Q: What does DFT-PBEsol give for PbSnZnCdAs4 in I-4?
A: The energy of mixing from CdZnSn2As4 and CdZnPb2As4 in the I-4 structure is 2.991 meV/atom.